First-principles data

According to PBE, a (1 1 0) slab of NiRu3 (space group Cmc2_1, orthorhombic) (4.5 Å film) has a surface energy σ of 2.95 J/m2.
According to PBEsol, a (1 0 0) slab of GaMgN (space group P4/nmm, tetragonal) (6.3 Å film) has a surface energy σ of 1.43 J/m2.
According to LDA, a (1 1 0) slab of chalcopyrite CuGaSe2 (7.8 Å film) has a surface energy σ of 0.55 J/m2.
At the PBE level, a (1 1 0) slab of Al4Co3Ru (space group P4/mmm, tetragonal) (10.1 Å film) (remark: doubtful: it includes the strain energy of another functional's geometry) shows a surface energy σ of 2.17 J/m2.
According to PBE, a (0 1 0) slab of ordered Hf0.5Zr0.5S2 (space group P2_1/c, monoclinic) (12.5 Å film) (remark: doubtful: it includes the strain energy of another functional's geometry) has a surface energy σ of 0.38 J/m2.
At the r²SCAN+D3(BJ)-ATM level, the (010) surface of InGaSb2 (space group Cm) (5.7 Å film) (remark: doubtful: it includes the strain energy of another functional's geometry) shows a surface energy σ of 0.34 J/m2.
According to LDA, a (0 0 1) slab of Ni3Sb2Sn2 (space group C2/m, monoclinic) (10.1 Å film) has a surface energy σ of 0.92 J/m2.
According to r2SCAN, a (11-20) slab of PTa (space group P-6m2, hexagonal) (6.6 Å film) (remark: doubtful: it includes the strain energy of another functional's geometry) has a surface energy σ of 2.66 J/m2.